Crystal & Symmetry & Case & Functional & Result \\
\hline
SnBa₂As₂ & P2₁/c & 119Sn Mössbauer resonance & r2SCAN+rVV10 & isomer shift against CaSnO3 or SnO2 (Sn) 2.17 mm/s; quadrupole splitting (Sn) -1.74 mm/s; field gradient Vzz (Sn) 19.8 ×10²¹ V/m²; field gradient's asymmetry (Sn) 0.59 \\
LaPtIn & P-62m & - & r2SCAN & formation energy -1.10 eV/atom \\
PtCs₂Te₂ & Immm & - & r2SCAN+rVV10 & field gradient Vzz (Cs) 7.65 ×10²¹ V/m²; field gradient's asymmetry (Cs) 0.72; quadrupole coupling size (Cs) 0.635 MHz; highest NQR line (Cs) 0.129 MHz; field gradient Vzz (Te) -34.2 ×10²¹ V/m²; field gradient's asymmetry (Te) 0.31 \\
Lu2Co(SO4)2(TeO3)2 & P-1 & - & HSE06 & calculated band gap 4.60 eV \\